DFT results

Hg3BeTe4 (I-42m), at 300 K by r2SCAN+rVV10 -> median free path (heat carriers) 45 nm, median speed (heat carriers) 1.3 km/s, median lifetime (heat carriers) 29 ps
SrGe(PO4)2 (C2/c), at 300 K by DFT (r2SCAN) -> median free path (heat carriers) 21 nm, median speed (heat carriers) 3.1 km/s, median lifetime (heat carriers) 6.3 ps
scheelite-type HfSiO4, evaluated at temperature T = 300 K by DFT (r2SCAN) -> median free path (heat carriers) 87 nm, median speed (heat carriers) 3.6 km/s, median lifetime (heat carriers) 21 ps
Cu2Cr3GeS8 (R-3m, rhombohedral), evaluated at temperature T = 300 K by DFT (r2SCAN) -> median free path (heat carriers) 210 nm, median speed (heat carriers) 3.1 km/s, median lifetime (heat carriers) 49 ps
Nb4Co5Bi5 (I-4, tetragonal), evaluated at temperature T = 600 K by DFT (r2SCAN) -> median free path (heat carriers) 47 nm, median speed (heat carriers) 2.3 km/s, median lifetime (heat carriers) 19 ps
Ca4SeS3 (P2/c, monoclinic), evaluated at temperature T = 600 K by DFT (r2SCAN) -> median free path (heat carriers) 28 nm, median speed (heat carriers) 3.1 km/s, median lifetime (heat carriers) 8.3 ps
Ba2Cu2NiF12 (P-1, triclinic), evaluated at temperature T = 300 K by r2SCAN+U -> median free path (heat carriers) 16 nm, median speed (heat carriers) 2.2 km/s, median lifetime (heat carriers) 6.2 ps
PtGeTe (P213, cubic), evaluated at temperature T = 300 K by DFT (r2SCAN) -> median free path (heat carriers) 100 nm, median speed (heat carriers) 2.4 km/s, median lifetime (heat carriers) 42 ps
Na2Cu2Si4O11 (P-1), at 600 K by DFT (r2SCAN) -> median free path (heat carriers) 2.3 nm, median speed (heat carriers) 2.8 km/s, median lifetime (heat carriers) 0.76 ps
Tm2Ge2O7 (P41212, tetragonal), evaluated at temperature T = 300 K by DFT (r2SCAN) -> median free path (heat carriers) 51 nm, median speed (heat carriers) 2.6 km/s, median lifetime (heat carriers) 15 ps
pyroxene-type FeGeO3, evaluated at temperature T = 600 K by r2SCAN+U -> median free path (heat carriers) 20 nm, median speed (heat carriers) 3.1 km/s, median lifetime (heat carriers) 5.5 ps
ScSiTe3 (P-31m), at 300 K by r2SCAN+rVV10 -> median free path (heat carriers) 65 nm, median speed (heat carriers) 1.9 km/s, median lifetime (heat carriers) 29 ps
NaAlH4 (I41/a), at 300 K by DFT (r2SCAN) -> median free path (heat carriers) 6.6 nm, median speed (heat carriers) 2.9 km/s, median lifetime (heat carriers) 2.5 ps
BiSc2IrO8 (Cmmm, orthorhombic), evaluated at temperature T = 600 K by DFT (r2SCAN) -> median free path (heat carriers) 26 nm, median speed (heat carriers) 3.3 km/s, median lifetime (heat carriers) 7.9 ps
K3SbO3 (P213, cubic), evaluated at temperature T = 300 K by DFT (r2SCAN) -> median free path (heat carriers) 11 nm, median speed (heat carriers) 1.8 km/s, median lifetime (heat carriers) 4.9 ps
BaCuO2(O2) (P-1, triclinic), evaluated at temperature T = 300 K by DFT (r2SCAN) -> median free path (heat carriers) 22 nm, median speed (heat carriers) 2.2 km/s, median lifetime (heat carriers) 8.9 ps
Ba2ZrTiN4 (P4mm, tetragonal), evaluated at temperature T = 300 K by DFT (r2SCAN) -> median free path (heat carriers) 31 nm, median speed (heat carriers) 2.5 km/s, median lifetime (heat carriers) 12 ps
NiGa2GeO6 (C2/c, monoclinic), evaluated at temperature T = 600 K by r2SCAN+U -> median free path (heat carriers) 67 nm, median speed (heat carriers) 3.8 km/s, median lifetime (heat carriers) 13 ps
ZnIr2Se4 (Fd-3m, cubic), evaluated at temperature T = 300 K by DFT (r2SCAN) -> median free path (heat carriers) 180 nm, median speed (heat carriers) 2.2 km/s, median lifetime (heat carriers) 73 ps
Ti(AsO4)F (C2/c, monoclinic), evaluated at temperature T = 300 K by DFT (r2SCAN) -> median free path (heat carriers) 15 nm, median speed (heat carriers) 3.1 km/s, median lifetime (heat carriers) 5.2 ps
ZnPdGaO4 (C2/m, monoclinic), evaluated at temperature T = 600 K by DFT (r2SCAN) -> median free path (heat carriers) 21 nm, median speed (heat carriers) 3.2 km/s, median lifetime (heat carriers) 5.6 ps
BaCrAsO6 (P312, trigonal), evaluated at temperature T = 600 K by r2SCAN+U -> median free path (heat carriers) 8.9 nm, median speed (heat carriers) 2.9 km/s, median lifetime (heat carriers) 3.7 ps
Ba2SrS3 (P-3m1, trigonal), evaluated at temperature T = 600 K by r2SCAN+rVV10 -> median free path (heat carriers) 28 nm, median speed (heat carriers) 2.2 km/s, median lifetime (heat carriers) 11 ps
Mo2TeSe3 (P3m1), at 300 K by r2SCAN+rVV10 -> median free path (heat carriers) 110 nm, median speed (heat carriers) 2.6 km/s, median lifetime (heat carriers) 33 ps